First-principles data

Crystal, Symmetry, Theory, Magnetic moment per atom [μB/atom]
Hf2Nb4SnC2P3, P-6m2, DFT-r2SCAN, 0.00
V2ReCo, P4/mmm, DFT-r2SCAN, 0.00
TiO2(B), C2/m, DFT-r2SCAN, 0.00
rock-salt HgO, Fm-3m, r2SCAN+rVV10, 0.00
tetragonal Ta2W2Re, I4/mmm, DFT-PBEsol, 0.00
rhombohedral BaTiO3, R3m, DFT-r2SCAN, 0.00
tetragonal YTi2Rh2, I4/mmm, DFT-PBEsol, 0.00
tetragonal Fe4Co3B2, P4/mmm, DFT-r2SCAN, 1.67
cubic Sc6Zn2N, Fm-3m, DFT-r2SCAN, 0.00
trigonal Ta4CN, P-3m1, r2SCAN+rVV10, 0.00
orthorhombic Mg2NiO4, Cmmm, DFT-r2SCAN, 0.00
TaIr6Ga, Fm-3m, DFT-r2SCAN, 0.00
α-Ta2C, -, DFT-r2SCAN, 0.00
orthorhombic Lu2Ti4Ga3N3, Cmcm, DFT-PBEsol, 0.00
orthorhombic CdZn4Si2O8(O2), C2221, DFT-r2SCAN, 0.00
cubic Mn2CoH6, Fm-3m, DFT-r2SCAN, 0.00